First-principles data

normal spinel magnesium aluminate, point defect Bi_Mg by r2SCAN with HSE06 band edges => lowest thermodynamically stable charge state -1 e
YAG (Y3Al5O12) (Ia-3d), interstitial Pd by DD-RSH-CAM (remark: a lower state may be missing; a further charge may be stable; this method missed its lab check) => lowest thermodynamically stable charge state 0.00 e
alpha-quartz GeO2 (P3121), interstitial Fe by DD-RSH-CAM (remark: a lower state may be missing; this method missed its lab check) => lowest thermodynamically stable charge state -2 e
Pb2ZrTiO6 (R3m), Li on Zr's site by HSE06 (remark: a further charge may be stable) => lowest thermodynamically stable charge state -3 e